* SbAs3P3I3, sheet: DFT-PBEsol (remark: doubtful: it includes the strain energy of another functional's geometry) mixing energy relative to isostructural As4P3I3 and Sb4P3I3 sheets 31.47 meV/atom
* Sb2As2P3I3, sheet: DFT-PBE mixing energy relative to isostructural As4P3I3 and Sb4P3I3 sheets -10.89 meV/atom